optB88-vdW//rev-vdW-DF2 gives the bond-breaking step RuOF4* → RuF4* + oxygen adatom on ruthenium (0001) with a preadsorbed C2H5 density of 4.9 nm⁻² (supercell area of 1.02 nm²) (remark: the same calculation in rev-vdW-DF2 missed its lab check on clean surfaces' barriers; the layer has a lower arrangement that the search missed; the saddle has no imaginary mode on a rigid slab; the search may have missed a lower arrangement of the layer; any barrier to entering the layer is left out) a transition-state energy referenced to the vapour-phase reactant of -4.73 eV.